First-principles data

| Crystal | Case | Functional | Remark | Result |
|---|---|---|---|---|
| a 6-atom Nb cluster on bare monoclinic HfO2(-111) | unreacted with the surface | HSE06+D3(BJ)//r2SCAN+rVV10 | the same calculation in r2SCAN+rVV10 missed its lab check; the flat form isn't level | heaped or upright minus flat-lying energy difference -0.95 eV |
| AlH(CH3)2 on the Al/Co-terminated (110) surface of CoAl at an initial CH3 coverage of 6.6 nm⁻² | supercell area of 0.91 nm² | optB88-vdW//rev-vdW-DF2 | the same calculation in rev-vdW-DF2 missed its lab check on clean surfaces; the layer rearranges into a higher form than its reference, and a lower one may exist; an adsorbed state may be short-lived; it may split as it lands | shift in adsorption energy vs. the clean surface (positive if weaker) 0.77 eV |